dehydrated a-SiO2 surface carrying free OH groups (1.4 per nm²) alongside strained, exposed Si atoms, surface Si atom (bonded to 3 O, and to O of the adsorbate; 1.3 Å below the adsorbate-free surface's top heavy atom) beside reacted AlMe2(OiPr) (inserted into a surface Si-O bond), coverage 0.69 per nm² | HSE06 ΔSCF on r2SCAN+rVV10 geometries (remark: its lab check passed, but had no case like this; one small patch, and a learned potential made the glass; the surface is metastable, as it has a lower form; other products may be lower) | Si 2p3/2 BE (vs. E_vac of the adsorbate-free surface, one-point calibration to experiment): 109.47 eV | ΔEB(Si 2p3/2) relative to the substrate line: 0.61 eV
bare RuAl (110) substrate, Si atom (in ClSi; bonded to Cl, and to 2 Ru and Al of the surface) of reacted SiCl2 (split into ClSi (on Al and Ru) and Cl (on Al and Ru)), coverage 1.00 per nm² | RPBE ΔSCF on r2SCAN+rVV10 geometries (remark: its lab check passed, but had no case like this; other products may be lower) | Si 2p3/2 core-level binding energy (CLBE, Fermi-level reference, aligned to one measured peak): 99.67 eV
bare NiSi (010) substrate (Pnma axes, b < a, c), surface Si atom (bonded to 4 Ni and Si, and to Cl of the adsorbate; 0.1 Å above the adsorbate-free surface's top heavy atom) beside reacted SiH2Cl2 (split into ClH2Si (on Ni and Si) and Cl (on Si)), coverage 0.89 per nm² | r2SCAN ΔSCF on r2SCAN+rVV10 geometries (remark: its lab check passed, but had no case like this; the thin slab distorts; the surface is metastable, as it has a lower form; other products may be lower) | Si 2p3/2 core-level binding energy (CLBE, Fermi-level reference, aligned to one measured peak): 99.87 eV | ΔEB(Si 2p3/2) relative to the substrate line: 0.30 eV | Si 2p3/2 core-level shift excluding final-state screening, relative to the same line of the substrate: 0.22 eV | final-state term of ΔEB(Si 2p3/2) relative to the substrate peak: 0.08 eV
bare Si(100), with buckled dimers (p(2×2)), surface Si atom (bonded to 3 Si, and to N of the adsorbate; 0.4 Å below the adsorbate-free surface's top heavy atom; one of 2 alike) beside intact adsorbed SiH2(NMe2)2, coverage 0.85 per nm² | r2SCAN ΔSCF on r2SCAN+rVV10 geometries (remark: its lab check passed, but had no case like this; partly dissociated, with a bond stretched by over 18%) | Si 2p3/2 BE (vs. E_vac of the adsorbate-free surface, one-point calibration to experiment): 104.91 eV | ΔEB(Si 2p3/2) relative to the substrate line: 0.67 eV | Si 2p3/2 core-level shift excluding final-state screening, relative to the same line of the substrate: 0.53 eV | final-state term of ΔEB(Si 2p3/2) relative to the substrate peak: 0.14 eV